First-principles data

CuGaO2 (No. 107), at 16 GPa; PBE+D3(BJ) (remark: doubtful: the average over energy may be far from the value at the Fermi level itself, and can even change the other way); density of states N(E) averaged over approximately EF ± 0.2 eV: 0.239 states/eV per atom
Ta4NbN5 (No. 187); DFT-PBEsol; density of states N(E) averaged over approximately EF ± 0.2 eV: 0.041 states/eV per atom; Hill shear modulus: 253.3 GPa; VRH-averaged elastic modulus E: 615.1 GPa; elastic stiffness constant C11: 664.4 GPa; elastic stiffness constant C12: 212.6 GPa; elastic stiffness constant C13: 158.5 GPa
ZrVSi2 (No. 31), +3.6% shear strain between [001] and [010]; DFT (LDA); density of states N(E) averaged over approximately EF ± 0.2 eV: 0.660 states/eV per atom; strain energy per atom: 6.240 meV per atom; shearing stress: 3.780 GPa
NbTa2O6 (No. 164); DFT-PBE; density of states N(E) averaged over approximately EF ± 0.2 eV: 0.553 states/eV per atom
CoO2, 2D slab, +3.2% uniaxial strain in its plane, at right angles to a shortest lattice vector, other dimensions held; WC; density of states N(E) averaged over approximately EF ± 0.2 eV: 0.691 states/eV per atom; degree of spin polarisation around EF: -81.63 %; largest single-site spin moment (m_max): 0.740 Bohr magnetons
MoN (No. 194), -0.8% biaxial strain in the (0001) plane; DFT-PBEsol; density of states N(E) averaged over approximately EF ± 0.2 eV: 0.378 states/eV per atom; strain energy per atom: 2.985 meV per atom; average in-plane normal stress (+ tensile, − compressive): -6.188 GPa
MnCrS2Br2, 2D slab, on the lattice of CoCrS2Br2; AM05; density of states N(E) averaged over approximately EF ± 0.2 eV: 0.561 states/eV per atom; degree of spin polarisation around EF: -21.72 %; largest single-site spin moment (m_max): 3.042 Bohr magnetons
TaC (P63/mmc); DFT-r2SCAN; density of states N(E) averaged over approximately EF ± 0.2 eV: 0.399 states/eV per atom; average vF: 6.570 10⁵ m/s